Computed values

## F-adsorbed HfN(100) (θ = 1.2 F/nm², initially adsorbate-free surface), cell area 0.81 nm²
r2SCAN+rVV10 results
work function: 2.98 eV
change in work function from the unmodified surface: 0.53 eV

## Ga- and V-codoped o-ZrO2 (Pca2₁), Ga at 3.12% and V at 3.12% of the cation sublattice, σ = 0, Zr30GaVO64 SQS (one configuration), homogeneous P reversal through P4_2/nmc
PBEsol results
remark: not checked against measurements
ferroelectric switching barrier: 20.1 meV per formula unit
energy of the switched state relative to the initial state, with the dopant sites unchanged: 2.7 meV per formula unit
spontaneous polarization P_s (half the switched charge along c): 47.6 μC/cm2